First-principles data

According to MACE-MPA-0 (machine-learned potential), RhPtNi2 in #119 has a bulk modulus B of 228 GPa. At the r2SCAN+rVV10 level, the (010) surface plane of Co2Pt6Ni in #69 (11.2 Å film) shows a net magnetization of 0.81 μB/atom. According to r2SCAN+rVV10, the (100) surface plane of CsPb2Cl5 in #71 (10.8 Å film) has a surface energy γ of 0.33 J/m^2. According to HSEsol+SOC, InTaOBr4 in #5 has a computed direct band gap of 1.770 eV and a direction-averaged hole mass mh (harmonic mean) of 0.476 mₑ.